DFT results

With PBE0, we obtain for SnGeSi₂O₈ in Immm (remark: doubtful: it includes the strain energy of another functional's geometry) a formation energy referenced to the Cmmm phases of GeSiO₄ and SnSiO₄ of 24.69 meV per atom.